{"compound": "Re(CH3)Cl4···Al(CH3)2Cl product complex formed by gas-phase ligand exchange between ReCl5 and Al(CH3)3", "system": "in the S = 1 spin state", "method": "ωB97X-D3(BJ)", "d(Re–Cl) for the bond broken by the reaction [angstrom]": 2.55, "MBO of the Re–Cl bond that breaks in the reaction": 0.52, "d(Al–C) for the bond broken by the reaction [angstrom]": 3.62, "MBO of the Al–C bond that breaks in the reaction": 0.00, "rhenium–carbon distance for the bond that the reaction forms [angstrom]": 2.09, "Re-C Mayer bond order (bond formed by the reaction)": 1.11}